## rock-salt cesium bromide, (001) plane strained biaxially by -4.5%, remaining dimensions unchanged
PBE results
mean NN distance: 3.527 Å
distance from cesium to the closest atom in its first coordination shell: 3.527 Å
longest Cs–neighbour distance in the first coordination sphere: 3.693 Å